Calculated properties

[r2SCAN] amorphous In-Ga oxide (In:Ga = 2:1), In atom (bonded to 5 O; 2.95 Å from the defect) at interstitial H (charge +1; as a hydroxyl; nearest metals Ga at 2.2 Å, Ga at 2.5 Å, In at 2.7 Å, In at 2.8 Å and Ga at 2.8 Å) (remark: not checked against measurements; a learned potential made the glass; without the cell's charged background, about 0.2 eV higher per unit of positive charge; with the core hole its sign may differ): In 1s XPS binding energy shift (initial-state approximation) referenced to the mean of all In sites in the defect-free film = -0.05 eV, initial-state chemical shift of the In 1s XPS binding energy from the same atom's defect-free value = 0.03 eV